Calculated properties

crystal	symmetry	case	theory	strain energy [meV per atom]	uniaxial normal stress (compression negative) [GPa]
Au2HgGeTe4	I-42m	+1% uniaxial strain along [100]	PET-MAD-S 1.6 (machine-learned potential)	0.164	0.163